monoclinic HfO2 (space group P21/c), F on O's site next to a vacancy of O, on the O site with 3 Hf neighbours at a mean 2.08 Å and the O site with 3 Hf neighbours at a mean 2.08 Å, net spin 1 μB at charge +2 and 0 μB at charge +1, in a metastable form at charge +1 by r²SCAN (remark: the pair isn't bound at some charges; the host also self-traps holes; such energies were too low in their lab check) -> vertical emission energy if radiative (hole capture at charge +1) 2.17 eV, vertical photoionization energy (hole release from charge +2) 4.14 eV